DFT results

Au5Ta (C2/m), (100) facet, 11.9 Å thick film by HISS -> work function 4.4 eV
Cu3MgZn2, film with its surfaces parallel to the (10-10) planes, around 11 angstroms thick, outermost copper swapped out for silver by SG4 -> work function 4.1 eV
Cu3Rh (I4/mmm), (100) facet, 7.3 Å thick film by HSE (remark: doubtful) -> work function 4.5 eV
V8Au (I4/mmm), (100) surface, 17.7 Å film by GGA-PBEsol (remark: doubtful: a missing or small moment may come from starting with too little spin, or none) -> work function 4.1 eV